## a-Ga2O3, O atom (bonded to 3 Ga; 2.78 Å from the defect) at an O vacancy holding one H (charge -1; as H on metal; the missing O was bonded to 4 Ga; nearest metals Ga at 1.9 Å, Ga at 2.1 Å, Ga at 2.2 Å, Ga at 2.3 Å and Ga at 3.2 Å)
HSE06 on r2SCAN geometries results
remark: such values missed their lab check; a learned potential made the glass; metals trap two of the electrons, and in HSE06 such forms are almost never as stable as charge +1
electric quadrupole coupling constant C_Q of the O-17 nucleus: 3.99 MHz

## HF/a-HfO2 at 3.3 HF adsorbed per nm², with 6.7 OH per nm² before adsorption, cell area 1.20 nm²
r2SCAN+rVV10 results
remark: a rebuilt layer, which a real surface needn't reach; one patch of a glass that a learned potential made
n_bb,broken per simulation cell: 6

## Ta(NH2)F5* → Ta(HF)(NH)F4* on the N-terminated ε-TaN(10-11) surface
harmonic transition-state theory on optB88-vdW//rev-vdW-DF2 results
remark: the same calculation in rev-vdW-DF2 missed its lab check on barriers; a bond is so stretched that an adsorbate may be little more than its pieces; the barrier may be far too high, as the path may not begin at the reactant's lowest pose; only an estimate, as no saddle converged
log10 of the forward rate constant in s⁻¹ at 200 °C: 0.2
log10 of the forward rate constant in s⁻¹ at 300 °C: 2.5
log10 of the forward rate constant in s⁻¹ at 400 °C: 4.0
log10(k_rev/s⁻¹) at 300 °C: 6.3

## amorphous In-Ga-Zn-O (In:Ga:Zn = 4:1:1), Ga atom (neighbours O at 1.83, 1.84 and 1.91 Å; H at 1.57 Å; nearest metal Ga at 2.98 Å; 1.57 Å from the defect) at an O vacancy holding one H (charge -1; as H on metal; the missing O was bonded to 2 In and 1 Ga; nearest metals In at 1.7 Å, In at 1.8 Å, In at 2.1 Å, In at 3.0 Å and In at 3.6 Å)
r2SCAN results
remark: such values missed their lab check; a learned potential made the glass; it may ionize in a larger cell; metals trap two of the electrons, and in HSE06 such forms are almost never as stable as charge +1
⁷¹Ga quadrupole coupling C_Q (eQV_zz/h): 18.8 MHz
asymmetry parameter of the nuclear quadrupole interaction: 0.79

## moly disilicide (MoSi2) (I4/mmm, tetragonal), slip by [100] on (011), interplanar spacing at the slip plane 1.00 Å, 3% tensile strain normal to the slip plane, work against the constant normal stress included
r2SCAN results
Burgers vector magnitude of the slip: 3.202 Å

## La3Se4 (I-43d, cubic), relaxed using the r2SCAN functional
r2SCAN results
remark: without dispersion, so weakly bound layers or chains may lie too far apart
ρ₀ × λ, isotropic constant electron mean free path: 26.0 ×10⁻¹⁶ Ω m²

## amorphous TiO2 with 4.1 OH/nm², reaction TiCl4 → TiCl3* + Cl*, in-plane cell area 1.46 nm², pressure of the gas 10 Pa
transition-state theory on rev-vdW-DF2//r2SCAN+rVV10 results
remark: this method missed its lab check on sticking probabilities; one patch of a glass that a learned potential made; the adsorbed molecule has a nearly broken bond; the product can fall back, so it assumes a further step that takes 1 s; with estimated vibrations
log10 of the net turnover frequency in s⁻¹ at 150 °C, neglecting competing reactions: -3.6
log10 of the net turnover frequency in s⁻¹ at 250 °C, neglecting competing reactions: -5.4
log10 of the net turnover frequency in s⁻¹ at 350 °C, neglecting competing reactions: -6.7
log10 of the net turnover frequency in s⁻¹ at 450 °C, neglecting competing reactions: -7.6

## the aqueous cleavage of the Sn-O bond of Sn(OH)3-OIn(OH)2(H2O) (a cluster model of an oxide of In, Ga, Zn or Sn, such as IGZO or ITO) by HF2⁻, 3 further explicit waters, etchant at 1 mol/L, a path on which the metal first binds the new group
ωB97M-V/C-PCM//B3LYP-D4 results
remark: this method missed its lab check; the change with temperature is unreliable; the metal has fewer neighbors than in many solids, so may react far more easily than its film; the metal may hold too few waters; ωB97M-V's barriers on metals are below measured ones; forms with a further bridge, which can be much lower, were left out
decadic logarithm of the Eyring–Polanyi rate per bond in s⁻¹ at 80 °C with etchant at 1 mol dm⁻³: 5.3

## antipolar Pbca phase of ZrO2 with 18.8% Si substitution on the cation sublattice, zero stress, one Zr26Si6O64 special quasirandom structure (SQS)
r2SCAN+rVV10 results
mean atomic charge of Si from Bader analysis: 3.30 e
mean atomic charge of Zr from Bader analysis: 2.69 e
mean atomic charge of O from Bader analysis: -1.40 e

## Si dangling bond back-bonded to two Si and one O near the SiO2/Si(001) interface, 1.2 Å into the Si from interface 1, total charge 0, reaction: Si• + H2O → Si-OH + H
HSE06 results
remark: one path at one site in one model; the released atom ends up bonded, not free; an end point may not be fully relaxed; more than one step, with one saddle converged; the path dips below its start; not checked against measurements
forward reaction barrier: 0.59 eV

## H-terminated 4H-SiC(11-20), reaction H(g) + H* → H2(g) (abstraction by a radical) at a surface Si atom, surface supercell of 1.07 nm²
r2SCAN+rVV10 results
remark: not checked against measurements
E_rxn (separated products vs. separated reactants): -0.76 eV
product-complex energy relative to the separated reactants (products adsorbed, not yet desorbed): -0.82 eV
desorption energy of the gaseous product: 0.05 eV

## Ge4Se3S (P-1, triclinic), chlorine substitutional on selenium, alloy with ordered site occupancy, 2i crystallographic site with 3 adjacent germanium atoms, 2.56 Å away on average
r2SCAN+rVV10 with HSE06 band edges results
remark: this method missed its lab check
(-/+) CTL above the VBM: 1.25 eV
(-/+) CTL below the CBM: 0.21 eV

## gas-phase reaction SnH3(OSiMe3) → SnH2 + SiMe3(OH)
ωB97M-V//PBE0-D3(BJ) results
remark: not checked against measurements
enthalpy of reaction at 298 K: 108.9 kJ mol⁻¹
reaction free energy at 298 K and 1 bar: 65 kJ mol⁻¹
reaction free energy at 500 K and 1 bar: 33 kJ mol⁻¹
reaction free energy at 700 K and 1 bar: 1 kJ mol⁻¹

## rupture of the silicon–carbon bond of the low-k organosilicate model compound SiF3-CH3 by HF in an aqueous medium, plus 3 explicit H2O, etchant conc. 1 M, proceeding associatively
LC-ωPBE-D3(BJ)/SMD//B3LYP-D4 results
remark: this method missed its lab check
ΔG‡ at 25 °C (maximum rise in G from the reactants or any prior minimum): 141.8 kJ mol⁻¹
decadic logarithm of the Eyring–Polanyi rate per bond in s⁻¹ at 25 °C with etchant at 1 mol dm⁻³: -12.0

## SiHCl2 adsorbed on Ru/Si-terminated CsCl-type RuSi(110)
rev-vdW-DF2 results
remark: this method missed its lab check
formation energy relative to HCl(g), SiH4(g) and H2(g): -3.10 eV

## rhodium monosilicide (RhSi) (P2_13, cubic), free-standing 0.64 nm diameter [111] nanowire, periodic Rh10Si10 cell of 20 atoms, current parallel to the wire, at 300 K
r2SCAN results
remark: not checked against measurements
G_ball (ΔE_F = -0.2 eV): 2.40 G₀
G_ball (ΔE_F = -0.1 eV): 1.37 G₀
G_ball (ΔE_F = +0.1 eV): 1.17 G₀
G_ball (ΔE_F = +0.2 eV): 0.525 G₀

## amorphous In-Ga-Zn-O (In:Ga:Zn = 2:2:1), Zn atom (bonded to 5 O; 3.69 Å from the defect) at interstitial H (charge -1; as H on metal; nearest metals Ga at 1.8 Å, Zn at 1.9 Å, In at 2.0 Å, Ga at 3.3 Å and Zn at 3.7 Å)
LAK on r2SCAN geometries results
remark: such values missed their lab check; a learned potential made the glass; usually not the lowest form at this charge
⁶⁷Zn quadrupolar coupling constant C_Q: 8.9 MHz

## C2(ads) → 2 C(ads) on Mo(321)
optB88-vdW//rev-vdW-DF2 results
remark: not checked against measurements
ΔE_r (each adsorbed species calculated separately): 0.32 eV

## interstitial H near the interface of Al2O3 on GaN(0001), 5.1 Å into the GaN from interface 2, the N face, (000-1), of GaN against Al2O3, bonded to 1 N at charge +1, bonded to 3 Ga at charge -1
HISS results
remark: one site in one model; a metastable level in HSE06; the same calculation in HSE06 missed its lab check
energy of the 0/-1 transition level relative to the valence-band edge of GaN: 2.34 eV

## gaseous Co(CO)2(NO)(NH3)⁻, doublet, anion of: amminedicarbonyl(nitrosyl)cobalt
ωB97X-D3(BJ) results
remark: the ion is at best metastable
centre-to-ligand Co–C distance: 1.756 Å
shortest Co–N bond length (central atom to ligand): 1.833 Å
longest Co(center)–N(ligand) distance: 2.275 Å
θ_C-Co-C: 99 degrees
smallest angle between Co–C and Co–N bonds at the same Co atom: 114 degrees
largest angle subtended at Co by C and N: 122 degrees

## O_N in the TiN(001)–m-ZrO2(010)–TiN(001) capacitor stack, electrode side of interface 1, 4.2 Å from the interface, 6 Ti neighbours, 9.2×10¹³ /cm²
LAK results
remark: one site in one model
Bader charge of the O atom: -1.48 e

## zinc-blende ZnSe, aluminum substitutional on zinc, charge +1, Td symmetry, local vibrational mode: the only one, 3-fold degenerate
r2SCAN results
proportion of the vibrational mode's kinetic energy localised on the aluminum of the defect: 0.82
kinetic energy fraction of the mode localised on the largest contributor of the 4 Se neighbours at 2.41 Å from the defect Al: 0.04
kinetic energy fraction of the mode localized on the 2nd largest contributor of the 4 Se neighbors at 2.41 Å from the defect Al: 0.04
kinetic energy fraction of the mode localised on the 3rd largest contributor of the 4 Se neighbours at 2.41 Å from the defect Al: 0.04
4th largest fractional contribution to the mode kinetic energy among the 4 Se neighbours 2.41 Å away from the Al of the defect: 0.04

## cubic aluminium arsenide, tin substitutional on aluminum
DD-RSH-CAM results
remark: a lower state may be missing; a charge may not be stable; a further charge may be stable; this method missed its lab check
lowest thermodynamically stable charge state: -1 e

## diamond cubic Si (Fd-3m), interstitial C next to interstitial O, charge 0, Cs symmetry, local vibrational mode: the 2nd highest of 5
PBEsol at r2SCAN's lattice results
harmonic mode frequency ω (64-site supercell, Brillouin zone sampled at one point): 824 1/cm

## a-InGaZnO4, O atom (of a hydroxyl; neighbours Zn at 1.99 Å (which has 4 O), Zn at 2.04 Å (6 O), In at 2.15 Å (6 O); H at 1.007 Å; 1.01 Å from the defect) at interstitial H (charge +1; as a hydroxyl; nearest metals Zn at 2.3 Å, Zn at 2.3 Å, Zn at 2.6 Å, Zn at 2.6 Å and In at 2.8 Å), 1 eV smearing, energy calibration from the experimental ZnO peak position
LAK with a full core hole on r2SCAN geometries results
remark: such values missed their lab check; a learned potential made the glass
position of the 5th of 5 absorption peaks at the O K edge: 546.3 eV

## amorphous In-Ga-Zn-O (In:Ga:Zn = 2:1:1), O atom (neighbours Zn at 1.90 Å (which has 4 O), Zn at 2.01 Å (4 O), In at 2.17 Å (5 O), In at 2.25 Å (5 O); 2.56 Å from the defect) at an O vacancy holding two H (charge 0; as two H on metals; the missing O was bonded to 1 In, 1 Ga and 2 Zn; nearest metals In at 1.9 Å, Ga at 2.0 Å, Zn at 2.1 Å, Zn at 2.2 Å and Zn at 3.6 Å)
HSE06 ΔSCF on r2SCAN geometries results
remark: not checked against measurements; a learned potential made the glass
O 1s binding energy relative to the average for oxygen in the defect-free film: 0.12 eV

## amorphous W2N (a-W2N), quenched from the melt
PBEsol results
remark: a learned potential made the glass
electronic DOS N(ε_F) per atom: 0.50 states/(eV atom)
energy above the I41/amd crystal: 0.193 eV/atom

## bare AlAs(110), reaction Si (adatom) + Al (top layer) → Si (top layer) + Al (adatom) (incorporation of an adatom), surface supercell of 1.36 nm²
r2SCAN+rVV10 results
Bader charge of the Si atom (as an adatom): -0.40 e
Bader charge of the Si atom (in the top layer): 0.37 e

## B-diniobium pentoxide (C2/c, monoclinic), chlorine interstitial, μ_i = μ_i(pure element) for every species
HSE06 results
remark: a lower state may be missing; not checked against measurements
formation energy with the Fermi level at midgap: 2.87 eV
q minimizing the formation energy E_f(q) at E_F = E_g/2 above the VBM: 1 e
E_form at the VBM (q = +1): 0.78 eV
E_form at the VBM (q = -1): 6.26 eV

## hexafluoroacetylacetone (enol) adsorbed on AlN(0001), with NH2 on three in four of the top Al atoms and NH3 on the rest, coverage 1.00 per nm², intact
r2SCAN+rVV10 results
remark: the slab has an unscreened polarization field; at best metastable, as a reacted form is lower in r2SCAN+rVV10
slab deformation energy: 0.02 eV
E_def(adsorbate): 0.03 eV
interaction term of the adsorption energy, with adsorbate and surface in their deformed geometries: -0.77 eV
ΔE_c,nl on adsorption (nonlocal dispersion term): -0.46 eV

## initially clean InP(110) with 0.7 adsorbed HBr molecules per nm², removal of one surface atom as InBr(g), cell area 1.47 nm²
rev-vdW-DF2//r2SCAN+rVV10 results
remark: not checked against measurements; an upper bound
minimum removal energy over the sites sampled, any ligands coming from the surface: 2.24 eV

## gaseous PF2Cl⁻, doublet, anion of: chlorodifluorophosphine
ωB97X-D3(BJ) results
shortest P–F bond length (central atom to ligand): 1.611 Å
longest P(center)–F(ligand) distance: 1.687 Å
P–Cl distance: 2.603 Å
smallest angle between P–Cl and P–F bonds at the same P atom: 86 degrees
largest angle subtended at P by Cl and F: 177 degrees
θ_F-P-F: 91 degrees